First-principles data

near-interface C interstitial in nitrided SiO2/4H-SiC on the polar faces, 1.8 Å into the amorphous SiO2 from interface 1, the Si face, (0001), of 4H-SiC against nitrided SiO2, bonded to 1 C + 1 H at charge +2, bonded to 1 C + 2 Si at charge -2 by HISS (remark: one site in one model; a metastable level in HSE06; the defect moves or rebonds away from this site; the same calculation in HSE06 missed its lab check) => position of the +1/0 charge transition level relative to the valence-band maximum of 4H-SiC 0.75 eV
near-interfacial C_i defect in the Al2O3-on-4H-SiC(0001) structure, 1.1 Å into the amorphous Al2O3 from interface 1, the Si face, (0001), of 4H-SiC against Al2O3, bonded to 1 Al + 2 O at charge +2, bonded to 3 Al + 1 O at charge -2 by TASK (remark: one site in one model; includes a wider rearrangement of the stack; the same calculation in HSE06 missed its lab check) => position of the +2/+1 charge transition level relative to the valence-band maximum of 4H-SiC 0.29 eV, position of the +1/0 charge transition level relative to the valence-band maximum of 4H-SiC 1.74 eV